hexagonal ScHfSi(10-10) slab (P63/mmc), slab thickness = 12.1 Å by DFT (PBE) => work function 3.4 eV
clinocervantite (SbO2), (1 1 0)-oriented surface, slab thickness = 10.1 Å by DFT (PBEsol) => work function 5.9 eV
tetragonal ordered Si1.5Ge0.5C(1 0 0) slab (I-4m2), slab thickness = 6.5 Å by DFT (PBEsol) => work function 4.5 eV
Ca2N (R-3m), (11-20) surface, 5.3 Å film by DFT (PBEsol) => work function 2.4 eV; vs observed: Ca2N (R-3m): work function 2.6 eV (plane perpendicular to the anionic electron layer)